Simulation summary

Compound & Symmetry & Case & Theory & Remark & Result \\
\hline
Cd$_2$Mg$_2$STe$_3$(010) slab & Cm & 6.7 Å thin film & HISS & - & calculated E$_g$ (direct) 3.105 eV \\
Al$_6$CuNiPt$_2$ & Cm & substitutional zinc impurity at the platinum site (next to 8 Al, 2 Cu and 1 Pt), 1 out of 6 & HSE06 & doubtful & ΔE$_{sub}$ 3.24 eV \\
TiWNi2Si2 & P21/m & Al substituting for Ni (site 2 of 2), 1 in 8 & optB86b-vdW & - & density of states within about 0.4 eV of the Fermi energy 0.576 states/eV per atom \\
Fe2Ge & P-62m & (10-10) surface, 11.4 Å film & r2SCAN & - & density of states within about 0.2 eV of the Fermi energy 0.567 states/eV per atom; spin polarization near E$_F$ -39.82 %; largest on-site spin moment 2.919 μB \\